Simulation summary

Within TM, neutral Ti on the Sr site in O₆PbSrTi₂ (#12) (40-site supercell, all Δμ = 0 relative to the elemental phases) (remark: doubtful: it includes the strain energy of another functional's geometry) is found to have an E_form of 1.8 eV.
Within HSE06, a neutral Ge vacancy (site 1 of 3) in Ti3Nb3Ge4 (Amm2) (40-atom cell, from the pure elements) (remark: doubtful: it includes the strain energy of another functional's geometry) is found to have an E_form of 3.4 eV.
Within r2SCAN, a neutral vacancy on the Pb sublattice in PbSr₃Te₄ (#47) (32-site supercell, all Δμ = 0 relative to the elemental phases) is found to have an E_form of 3.1 eV.
A neutral Ge interstitial in Sn3Ge2Si3 (P3m1) (32-atom cell, from the pure elements) was studied in PET-OMat-S (machine-learned potential), where its E_form equals 2.4 eV.
A neutral vacancy on the As sublattice (site 1 of 2) in As₂B₄PSb (#160) (32-site supercell, all Δμ = 0 relative to the elemental phases) was studied in r2SCAN (remark: doubtful: the cell, or its vacuum, may be too small for this result), where its E_form equals 4.2 eV.
A neutral vacancy on the vanadium sublattice in FePtRuV (#47) (32-site supercell, all Δμ = 0 relative to the elemental phases) was studied in PBEsol (remark: doubtful), where its E_form equals 3.3 eV.
Within PBEsol, a neutral vacancy on the Si sublattice (6-fold site) in Hf₂Ni₂Si₃ (#11) (28-site supercell, all Δμ = 0 relative to the elemental phases) is found to have an E_form of 3.5 eV.
Within r2SCAN, neutral S on the Te site in PtSTe (#12) (36-site supercell, all Δμ = 0 relative to the elemental phases) (remark: doubtful: it includes the strain energy of another functional's geometry) is found to have an E_form of 0.0 eV.
Within PBEsol, a neutral Mn vacancy in Hf3MnIr2 (P4/mmm) (24-atom cell, from the pure elements) is found to have an E_form of 1.3 eV.
Within PBEsol, neutral Ga on the Pt site (11-fold site) in GaPPt₅ (#123) (28-site supercell, all Δμ = 0 relative to the elemental phases) is found to have an E_form of 0.6 eV.
A neutral vacancy on the S sublattice in CHfSZr (#160) (28-site supercell, all Δμ = 0 relative to the elemental phases) was studied in r2SCAN, where its E_form equals 4.7 eV.
A neutral vacancy on the Si sublattice (site 2 of 4) in NbSi₈W₃ (#123) (48-site supercell, all Δμ = 0 relative to the elemental phases) was studied in MS-B86bl (remark: doubtful: it includes the strain energy of another functional's geometry), where its E_form equals 2.8 eV.